At the HSE06 level, YInBr₄ (#12) shows a theoretical energy gap of 2.93 eV.

At the r2SCAN level, Sc₂Rh₂Zn (#15) shows a DOS(EF) of 0.54 per eV per atom.

At the r2SCAN level, SrCa₂V₂O₈ (#166) shows a closest V–O contact distance of 1.70 Å, a closest Ca–O contact distance of 2.29 Å and a closest Sr–O contact distance of 2.55 Å.

At the r2SCAN level, K2Ni2HfSe4 (P-1) shows a max. atomic-sphere spin moment ms of 0.85 Bohr magnetons.

According to r2SCAN, Y₂Pt₄CuGe₃ (#115) has a ρλ product along the least favorable axis of 30.4 ×10⁻¹⁶ Ω m².

At the r2SCAN level, Sc4Bi2O (I4/mmm) shows a per-atom electron population of the occupied Sc(3d) states of 1.9, a barycentre of the filled part of the Sc 3d band referenced to the Fermi energy of -2.09 eV, a per-atom electron population of the occupied Bi(6s) states of 1.6, a barycentre of the filled part of the Bi 6s band referenced to the Fermi energy of -11.87 eV, a per-atom electron population of the occupied Bi(6p) states of 4.0 and a barycentre of the filled part of the Bi 6p band referenced to the Fermi energy of -3.44 eV.

According to r2SCAN, La₃RhO₇ (#63) has a per-atom electron population of the occupied O(2p) states of 4.7 and a centre of gravity of the occupied O 2p states with respect to the top of the valence band of -2.42 eV.

According to r2SCAN, Ra₃EuTa₂O₉ (#164) has a mean atoms-in-molecules (AIM) charge on Ra of 1.62 e, a mean atoms-in-molecules (AIM) charge on Eu of 1.68 e, a mean atoms-in-molecules (AIM) charge on Ta of 2.92 e and a mean atoms-in-molecules (AIM) charge on O of -1.37 e.